Simulation summary

At the PBE level, the (11-20) surface plane of trigonal F6 Fe1 Li1 Rb2 (space group P-3m1) (12.1 Å thick film) shows a surface energy per unit area of 0.2 J/m^2. According to PBEsol, the (11-20) surface plane of rhombohedral Al1 Bi2 O6 Ti1 (space group R-3) (5.5 Å thick film) has a surface energy per unit area of 0.6 J/m^2.